Task: estimate the HSE result for an O vacancy near the interface of HfO2 on GaN(0001) (4.7 Å into the amorphous HfO2 from interface 2, the N face, (000-1), of GaN against HfO2, at a site bonded to 3 Hf) (remark: one site in one model).
Answer: integrated spin density in charge state 0 0.00 Bohr magnetons and smallest Hf-Hf interatomic distance across the vacant site (charge state 0) 3.26 Å

Q: What does RPBE at r2SCAN's lattice give for the Pt_Si-Li_i complex in Si (charge +1, C3v symmetry) (remark: the ground state's spin is unsure)?
A: The average Li–Si bond length (3 bonds of the defect Li, 64-site supercell, single k-point) is 2.433 Å.

Q: What does optB86b-vdW on r2SCAN geometries give for vacancy-assisted K migration in Ti2N in #136 (on Ti's site, paired with a vacancy of Ti) (remark: not checked against measurements; activation energies built on it missed their lab check)?
A: The migration energy along [001] is 3.05 eV, the upper limit on the migration energy for diffusion in all three dimensions is 3.47 eV and the maximum saddle-point energy of the dopant-moving jumps, with the lowest dopant–vacancy pair as zero is 3.05 eV.

Q: What does rev-vdW-DF2 give for the band of the Mo-O stretch of O bonded to C and Mo (one mode per cell) at the reacting site after the step W(CO)6 → W(CO)5* + CO* on clean Mo(110) (1.1 nm² cell) (remark: not checked against measurements; the product may have lower forms)?
A: The infrared band strength per cell for out-of-plane polarisation is 1.4 km/mol.

Q: What does HSE06 on r2SCAN+rVV10 geometries give for germanium and titanium co-doped tetragonal-phase Hf0.5Zr0.5O2 (P42/nmc), at 3.12% and 3.12% of cation sites, respectively (stress-free, one quasi-random Hf15Zr15GeTiO64 cell) (remark: the same calculation in r2SCAN+rVV10 missed its lab check)?
A: The relative energy (polar Pca2_1 phase = 0) is 17.5 meV per formula unit.

Q: What does r²SCAN give for an O atom (bonded to 3 In and 1 Zn at 2.00 to 2.17 Å) in amorphous oxide with a metal composition of In:Ga:Zn = 4:1:1 (defect-free, quenched sample 6) (remark: such values missed their lab check; a learned potential made the glass)?
A: The electric quadrupole coupling constant C_Q of the O-17 nucleus is 1.93 MHz and the EFG asymmetry parameter η is 0.63.

Task: estimate the r2SCAN+rVV10 result for the nonpolar orthorhombic Pbcn polymorph of HfO2 at cation fractions of 3.12% Mg and 6.25% Ta (stress-free, one quasi-random Hf29Ta2MgO64 cell) (remark: not checked against measurements).
Answer: relative energy (polar Pca2_1 phase = 0) 51.8 meV per formula unit

Task: estimate the HSE06 on r2SCAN geometries result for an O atom (bonded to 2 Ga and 1 Zn; 3.91 Å from the defect) at an O vacancy (charge 0; the missing O was bonded to 2 In, 1 Ga and 1 Zn; nearest metals Zn at 1.6 Å, Ga at 1.7 Å, In at 2.4 Å, In at 2.6 Å and In at 3.5 Å) in amorphous oxide with a metal composition of In:Ga:Zn = 2:3:1 (remark: such values missed their lab check; a learned potential made the glass).
Answer: electric quadrupole coupling constant C_Q of the O-17 nucleus 4.36 MHz

Q: What does RPBE//rev-vdW-DF2 give for CH2 adsorbed on the (0001) surface of ruthenium precovered with 1.3 dmpd per nm² (1.59 nm² cell, dmpd: 2,4-dimethylpentadienyl) (remark: the same calculation in rev-vdW-DF2 missed its lab check on clean surfaces)?
A: The energy of formation from CH4(g) and H2(g) is 0.98 eV.

Q: What does LAK on r2SCAN geometries give for an O atom (bonded to 2 In and 1 Ga; 3.10 Å from the defect) at an O vacancy with one H 2.4 Å away (charge -1; as H on metal; the missing O was bonded to 1 Ga and 2 Zn; the metals nearest to the vacant site are Zn at 1.5 Å, Ga at 1.6 Å, Zn at 1.6 Å, Zn at 3.5 Å and Ga at 3.6 Å) in low-density a-InGaZnO4 model with ρ = 5.24 g·cm⁻³ (remark: such values missed their lab check; a learned potential made the glass; metals trap two of the electrons, and in HSE06 such forms are almost never as stable as charge +1)?
A: The electric quadrupole coupling constant C_Q of the O-17 nucleus is 4.15 MHz.

Task: estimate the r2SCAN+rVV10 result for the reaction Si-O + HCl → Si-Cl + H-O of one molecule with one Si-O bond in normal-density amorphous SiO2 generated by bond switching (at one 1.62 Å bond picked as typical, with the attacked Si bonded to 4 O, and the leaving O to 2 Si at an angle of 156° to the bond) (remark: the glass is a bond-switching model; the attacked bond doesn't fully break).
Answer: ZPE of the transition state minus that of the free gas and the empty glass 0.12 eV and ZPE correction to ΔE_rxn (relative to the separated gas molecule and glass) 0.13 eV

Task: estimate the r2SCAN+rVV10 result for initially bare tetragonal SrTiO3(001), SrO-ended, after replacing 7.4 O per nm² by S (1.21 nm² cell) (remark: a rebuilt layer, which a real surface needn't reach).
Answer: ΔE_vac vs. the unmodified surface (referenced to the potential deep in the slab) 2.94 eV

Task: estimate the binary-encounter-Bethe (BEB) theory on G0W0 levels//ωB97X-D3(BJ) result for gaseous SiMe(OEt)3 (name: triethoxy(methyl)silane) (remark: this method missed its lab check).
Answer: peak value of the total electron ionisation cross-section Q_ion 28.8 Å²

Q: What does rev-vdW-DF2 give for the reaction SiBr3CH3* → SiBr3* + CH3* on Si-terminated TiSi(210) (axes b < c < a) (remark: this method missed its lab check; only an estimate, as no saddle converged)?
A: The activation barrier relative to the adsorbed reactant is 0.68 eV and the TS energy vs. gas-phase reactant is -0.09 eV.

Q: What does r2SCAN+rVV10 give for Ta_Sb in BiSbTe3 in #10 (an ordered alloy) (remark: the spin is unsure)?
A: The unpaired-spin count for q = +2 is 0.0, the unpaired-spin count for q = +1 is 1, the unpaired-spin count for q = 0 is 2, the m_loc(Ta), q = +1, PAW-sphere projection is 0.66 Bohr magnetons and the m_loc(Ta), q = 0, PAW-sphere projection is 1.06 Bohr magnetons.

Task: estimate the RPBE//rev-vdW-DF2 result for the reaction CH3N(CH2)CH3* → CH3N(CH)CH3* + H* on Al/Ru-terminated RuAl(110) (remark: not checked against measurements).
Answer: ΔEr (each adsorbed species calculated separately) -0.29 eV

Q: What does GGA-PBEsol give for phosphorus replacing rhodium at the pure edge (1/2)⟨110⟩ dislocation in Rh in #225 (Burgers vector 1/2⟨110⟩, line along ⟨112⟩, glide plane (111), one defect per 9.3 Å of line) (remark: the same calculation in r2SCAN missed its lab check in other metals)?
A: The defect–dislocation interaction energy, with attraction counted as positive is 1.00 eV.

Q: What does optB88-vdW//rev-vdW-DF2 give for the reaction 7/4 ZrI4(g) + 1/2 Si2Cl6(g) + 7/2 H2(g) → ZrSi(s) + 3/4 ZrCl4(g) + 7 HI(g) (remark: this method missed its lab check, putting depositions too far uphill)?
A: The ΔEel for the reaction is 5.54 eV, the free energy change of the reaction at 200 °C, 1 bar of each gas is 3.93 eV, the free energy change of the reaction at 300 °C, 1 bar of each gas is 3.64 eV and the free energy change of the reaction at 400 °C, 1 bar of each gas is 3.35 eV.

Q: What does r2SCAN on HSE06 geometries give for the Ga_Zr-Nb_Zr complex in monoclinic ZrO2 (charge +1, spin 1/2, about C1 symmetry, nucleus: O with 3 Zr at 2.04 to 2.18 Å, 2.94 Å from the atom with the most spin) (remark: a lower, rearranged state exists; in a test radical the isotropic part was over 25% off the all-electron value)?
A: The isotropic ¹⁷O hyperfine constant A_iso is -5.35 MHz and the ¹⁷O dipolar hyperfine coupling T (A∥ = a_iso + 2T) is -5.58 MHz.

Task: estimate the r2SCAN+rVV10//rev-vdW-DF2 result for the dissociation of adsorbed CH3OH into adsorbed CH3O and H on Ir(211) with 1.6 preadsorbed Cp ligands per nm² (1.82 nm² cell) (remark: the same calculation in rev-vdW-DF2 missed its lab check on clean surfaces' barriers; the clean surface's cell may differ in width).
Answer: ΔEa,app (covered − clean), with gas-phase reference states 0.08 eV

Q: What does rev-vdW-DF2//r2SCAN+rVV10 give for the reaction SiHMe3 → SiMe3* + H* (dissociative adsorption) on bare Pt(111) (1.07 nm² cell) (remark: not checked against measurements; its electronic state is in doubt)?
A: The energy of the product relative to the separated reactants is -1.91 eV and the E_rxn at the most stable site found (product vs. separated reactants) is -2.01 eV.

Task: estimate the PBEsol ΔSCF on r2SCAN+rVV10 geometries result for an O atom (in CH3O; bonded to C, and to 2 Y of the surface) of reacted MeOH (split into CH3O (on Y) and H (on O)) on clean (111) facet of bixbyite-structured Y2O3 (coverage 0.52 per nm²) (remark: its lab check passed, but had no case like this; other products may be lower).
Answer: binding energy Eb of the oxygen 1s level with respect to the vacuum level of the surface without adsorbates (calibrated to one measured line) 535.73 eV and O 1s chemical shift referenced to the substrate's own O 1s line 1.68 eV

Task: estimate the r2SCAN+rVV10 result for the ligand transfer F* + AlCl(CH3)2 → CH3* + AlFCl(CH3), which hands CH3 to a top Mg atom (originally bonded to 5 F) on MgF2(110) (1.58 nm² cell) (remark: this method missed its lab check on barriers; a higher saddle may lie on the way; a lower path may exist; the barrier may be largely the molecule's release from another site; the product has a lower form; the saddle may be that of another motion).
Answer: overall energy barrier, desorption included (largest energy rise from any state to any later state) 4.01 eV

Q: What does r²SCAN give for an In atom (with a share of the trapped electrons; neighbours O at 2.11, 2.17, 2.20 and 2.31 Å; nearest metal Ga at 2.64 Å; 1.86 Å from the defect) at an O vacancy with one H 2.9 Å away (charge -1; as H on metal; the missing O was bonded to 1 In, 1 Ga and 2 Zn; the metals nearest to the vacant site are Ga at 1.7 Å, In at 1.9 Å, Zn at 2.2 Å, Zn at 2.3 Å and In at 3.6 Å) in amorphous oxide with a metal composition of In:Ga:Zn = 3:2:1 (remark: such values missed their lab check, which had only other elements; a learned potential made the glass; it may ionize in a larger cell; metals trap two of the electrons, and in HSE06 such forms are almost never as stable as charge +1)?
A: The ¹¹⁵In NQCC (C_Q) is -203 MHz and the EFG asymmetry parameter η is 0.74.

Q: What does RPBE//rev-vdW-DF2 give for adsorbed OH on CoAl(110) (mixed Al/Co termination, AlCl precoverage 6.6 nm⁻²) (0.91 nm² cell) (remark: the same calculation in rev-vdW-DF2 missed its lab check on clean surfaces)?
A: The energy of formation from H2O(g) and H2(g) is -0.08 eV and the weakening of adsorption relative to the clean surface (positive if weaker) is 0.22 eV.

Q: What does ωB97M-V/C-PCM//B3LYP-D4 give for the rupture of the Si–O linkage of Si(OH)2F-OH by H3PO4 acting together with H3O⁺ in water (3 further explicit waters, etchant at 1 mol/L, its parts already together, associative path) (remark: this method missed its lab check)?
A: The G(TS3, Si-O breaking) − ΣG(isolated reactants) at 25 °C is 50.7 kJ mol⁻¹ and the ΔG of the product complex vs. separated reactants (25 °C) is 30.9 kJ mol⁻¹.

Task: estimate the HSE06 on r2SCAN geometries result for an O atom (bonded to 1 In, 1 Ga and 1 Zn; 2.64 Å from the defect) at an O vacancy holding two H (charge 0; as two H on metals; the missing O was bonded to 2 Ga and 1 Zn; nearest metals Ga at 1.7 Å, Zn at 2.6 Å, Ga at 2.6 Å, Ga at 3.1 Å and Ga at 3.1 Å) in amorphous oxide with a metal composition of In:Ga:Zn = 1:2:1 (remark: such values missed their lab check; a learned potential made the glass; includes a lasting rearrangement of the glass).
Answer: electric quadrupole coupling constant C_Q of the O-17 nucleus 5.56 MHz

Task: estimate the r2SCAN with half a core hole result for an O atom (neighbours Zn at 1.93 Å (which has 4 O), Zn at 1.96 Å (4 O), Zn at 2.00 Å (4 O), In at 2.29 Å (5 O); 2.48 Å from the defect) at an O vacancy (charge +2; the missing O was bonded to 1 In, 1 Ga and 2 Zn; nearest metals Zn at 2.1 Å, Zn at 2.1 Å, In at 2.4 Å, Ga at 2.6 Å and In at 3.0 Å) in amorphous oxide with a metal composition of In:Ga:Zn = 2:1:3 (1 eV broadening, energy scale calibrated to ZnO's measured peak) (remark: such values missed their lab check; a learned potential made the glass).
Answer: oxygen K-edge XAS onset (0.25 Mb cross-section threshold) 531.70 eV, O K-edge XAS centroid (528–548 eV) 538.83 eV, location of the 1st of 2 maxima in the O K-edge absorption cross-section 536.0 eV and E_peak (O K-edge XAS, 2nd of 2 peaks) 540.3 eV

Task: estimate the HSE06-D3//r2SCAN+rVV10 result for adsorbed F2 on clean GaAs(110) (coverage 0.74 per nm², reacted: split into F (on As) and F (on Ga), 1 F-F bond opened) (remark: the same calculation in r2SCAN+rVV10 missed its lab check).
Answer: reactive adsorption energy from the gas (negative if exothermic) -6.10 eV

Q: What does r²SCAN give for an O atom (bonded to 2 Ga and 1 Zn; 3.07 Å from the defect) at interstitial H (charge -1; as a hydroxyl; nearest metals Ga at 2.2 Å, Ga at 2.2 Å, Zn at 2.4 Å, Ga at 2.9 Å and Ga at 3.1 Å) in a-Ga-Zn-O (cation ratio Ga:Zn = 2:1) (remark: not checked against measurements; a learned potential made the glass; metals trap two of the electrons; without the cell's charged background, about 0.2 eV higher per unit of positive charge; with the core hole its sign may differ)?
A: The initial-state oxygen 1s core-electron binding energy minus its mean value in the film without defects is 0.42 eV and the initial-state O 1s core-level binding energy shift relative to the same atom in the defect-free structure is 0.17 eV.

Task: estimate the HSE result for the P_Ge-v_Ge complex in Ge (at the measured lattice, charge -2, spin 1/2, about Cs symmetry) (remark: probably depends on the cell's size; sensitive to the k-mesh).
Answer: sum of Ge atomic spin populations 0.99 electrons and sum of P atomic spin populations 0.01 electrons

Task: estimate the rev-vdW-DF2 result for Co/Si-terminated CoSi2(110) with adsorbed CoH(PF3) (remark: this method missed its lab check).
Answer: ΔE_form (ref. Co(s), HF(g), PH3(g), H2(g)) -3.42 eV